MoO2Cl2 adsorbed on a full inhibitor layer of butyl(dimethylamino)dimethylsilane (bound by SiMe2(nBu)(NMe2) + H* → SiC6H15* + C2H7N; 2.1 per nm²), less one molecule per cell, on amorphous SiO2 with 4.1 OH/nm² (supercell area of 1.45 nm²) was studied in transition-state theory on rev-vdW-DF2//r2SCAN+rVV10 (remark: not checked against measurements; one patch of a glass that a learned potential made; the slab has a lower form; with estimated vibrations), where its log10 k_des (k_des in s⁻¹) for desorption of the intact molecule at 250 °C equals 12.6.